{"formula": "tetragonal Bi2OS2", "sg": "P4/nmm, tetragonal", "case": "missing S atom, Wyckoff 2c, x = 0.25, y = 0.25, z = 0.81", "xc": "HSE06", "remark": "further charges may be stable", "transition level above valence band (+2/+1) [eV]": 1.28, "transition level below conduction band (+2/+1) [eV]": 0.00, "transition level above valence band (+1/0) [eV]": 1.28, "transition level below conduction band (+1/0) [eV]": 0.00}